First-principles data

| Compound | System | Theory | Remark | Highest temperature of the ALD window (scanned from 50 to 400 °C) [°C] |
|---|---|---|---|---|
| thermal ALD of Ru on Ru(0001) from Ru3(CO)12, then O2, then NH3 | doses: 10 Pa for 2 s then 100 Pa for 10 s then 100 Pa for 10 s, with 5 s purges | a mean-field microkinetic model on rev-vdW-DF2 (worse than guessing on published processes) | this model missed its lab check; the model has no sink for the precursor's carbon, so any that stays limits growth; no sign that the precursor is stable; rests on which adsorbates are assumed to crowd each other; the film may be impure | 75 |
| ABC-type thermal Rh ALD on Rh(111) (A: Rh(acac)(CO)$_2$, B: O$_2$, C: H$_2$) | doses: 10 Pa for 2 s then 100 Pa for 10 s then 100 Pa for 10 s, with 5 s purges, acac: acetylacetonate | a mean-field microkinetic model on RPBE//rev-vdW-DF2 (worse than guessing on published processes) | this model missed its lab check; the model has no sink for the precursor's carbon, so any that stays limits growth; no sign that the precursor is stable; near this end, the outcome rests on a by-product's vapour pressure, which is very unsure; near this end, etching may be this functional's error | 375 |
| Ir growth on Ir(111) by thermal ALD with (EtCp)Ir(cod)–O$_2$–H$_2$ cycles | doses: 10 Pa for 2 s then 100 Pa for 10 s then 100 Pa for 10 s, with 5 s purges, cod: 1,5-cyclooctadiene | a mean-field microkinetic model on optB88-vdW//rev-vdW-DF2 (worse than guessing on published processes) | this model missed its lab check; the model has no sink for the precursor's carbon, so any that stays limits growth; no sign that the precursor is stable; near this end, the outcome rests on a by-product's vapour pressure, which is very unsure; near this end, etching may be this functional's error | 375 |